DFT results

Formula  Space group  System  Method  Result
rhombohedral CdInAlO4  R3m  under uniaxial strain of +2% in the [0001] direction, other dimensions fixed  PET-OMAD-S (machine-learned potential)  total energy per atom referenced to zero strain 4.167 meV/atom; uniaxial normal stress (compression negative) 5.354 GPa
ScAlN2  P4/mmm  +1.6% biaxial strain in the (110) plane, other dimensions held  GGA-PBE  total energy per atom referenced to zero strain 7.501 meV/atom; avg. in-plane stress (+ = tension) 7.325 GPa
tetragonal ordered Hf0.5Ti0.5N  P4/mmm  (100) in-plane biaxial strain of +1%, no out-of-plane cell relaxation  PET-OMat-S (machine-learned potential)  total energy per atom referenced to zero strain 4.191 meV/atom; avg. in-plane stress (+ = tension) 6.072 GPa
EuNb2O6  P4/mmm  +1% uniaxial strain along [001]  SevenNet-0 (machine-learned potential)  total energy per atom referenced to zero strain 1.170 meV/atom; uniaxial normal stress (compression negative) 2.582 GPa
monoclinic NbAs2  C2/m  +1.5% [010]/[100] shear strain  LDA  total energy per atom referenced to zero strain 1.065 meV/atom; shear component of the stress tensor 1.307 GPa
trigonal Co3Cu2  P-3m1  under uniaxial strain of +3.6% in the [0001] direction, other dimensions fixed  MACE-MPA-0 (machine-learned potential)  total energy per atom referenced to zero strain 12.60 meV/atom; uniaxial normal stress (compression negative) 9.390 GPa
NaTlO  P63mc  +0.5% biaxial strain in the (0001) plane  PET-OMat-S (machine-learned potential)  total energy per atom referenced to zero strain 0.257 meV/atom; avg. in-plane stress (+ = tension) 0.382 GPa
rhombohedral Ti4HfCN4  R3m  -2.25% biaxial strain parallel to (0001)  GFN1-xTB (tight binding)  total energy per atom referenced to zero strain 13.02 meV/atom; avg. in-plane stress (+ = tension) -11.03 GPa
hexagonal ordered Si0.5Ge0.5  P-6m2  uniaxial [11-20] strain of +1%  GGA-PBEsol  total energy per atom referenced to zero strain 0.943 meV/atom; uniaxial normal stress (compression negative) 1.490 GPa
Zn2SnGeO6  R3  -1.2% biaxial strain in the (0001) plane  PET-OMat-S (machine-learned potential)  total energy per atom referenced to zero strain 3.537 meV/atom; avg. in-plane stress (+ = tension) -4.314 GPa
monoclinic GeSi2O6  C2  (100) in-plane biaxial strain of -2.25%, no out-of-plane cell relaxation  PET-OMat-S (machine-learned potential)  total energy per atom referenced to zero strain 4.415 meV/atom; avg. in-plane stress (+ = tension) -2.393 GPa
ZrS2  -  atomically thin sheet, εxx = +1.5%, other strain components zero, x ∥ shortest lattice vector  WC  total energy per atom referenced to zero strain 2.158 meV/atom; uniaxial stress (tension positive) 1.175 N/m